Calculated properties

| Crystal | Case | Theory | Remark | Log10 of the equilibrium fractional coverage by the intact molecule, ignoring reactions (250 °C) |
|---|---|---|---|---|
| hydroxylated monoclinic HfO2(-111), with 2.3 terminal OH and 2.3 bridging OH per nm² | tetrakis(dimethylamido)hafnium adsorbed on a full inhibitor layer of aniline (bound by aniline + OH* → C6H6N* + H2O; 4.6 per nm²), 1.31 nm² cell, gas at 10 Pa | transition-state theory on rev-vdW-DF2//r2SCAN+rVV10 | not checked against measurements; with estimated vibrations | -10.8 |
| bare TiN(100) surface | Mo(CO)6 adsorbed on a full inhibitor layer of iodoethane (bound by EtI → C2H5* + I*; 1.7 per nm²), less one molecule per cell,, 1.78 nm² surface unit cell, gas-phase pressure of 10 Pa | transition-state theory on optB88-vdW//r2SCAN+rVV10 | not checked against measurements; its electronic state is in doubt; with estimated vibrations | -2.6 |
| a-SiO2 with a surface OH coverage of 4.1 per nm² | HfCl4 adsorbed on a full inhibitor layer of phenol (bound by phenol + OH* → C6H5O* + H2O; 4.1 per nm²), less one molecule per cell,, 1.45 nm² surface unit cell, gas-phase pressure of 10 Pa | transition-state theory on HSE06-D3(BJ)//r2SCAN+rVV10 | not checked against measurements; one patch of a glass that a learned potential made; the slab has a lower form; with estimated vibrations | -6.5 |